First-principles data

amorphous phase of ZrO2, one Ar atom, most stable site in a single supercell, center 1.65 Å from the nearest unperturbed host atom, shortest guest–host distance d(Ar–O) = 2.69 Å
functional: rev-vdW-DF2 on r2SCAN+rVV10 geometries
remark: not checked against measurements; a learned potential made the glass; bonds of the glass change
solution energy (relative to the free gas, negative if bound): 1.93 eV

monoclinic HfO2 in P21/c, interstitial O next to interstitial O, charge -1, spin 1/2, about C1 symmetry, nucleus: Hf with 8 O at 2.06 to 2.31 Å, 2.09 Å from the atom with the most spin
functional: DD-PBE0 on HSE06 geometries
remark: this charge is never the stable one
site spin magnetisation (Voronoi-cell integration): -0.015 electrons